Calculated properties

| Crystal | System | Theory | Remark | Classical turning point at 300 eV [Å] | Classical turning point at 1000 eV [Å] | Classical turning point at 3000 eV [Å] |
|---|---|---|---|---|---|---|
| free pair of neutral boron and zirconium atoms | lowest state identified, atoms colliding head-on, vs. initial relative kinetic energy | scalar-relativistic r2SCAN | not checked against measurements | 0.577 | 0.3759 | 0.2303 |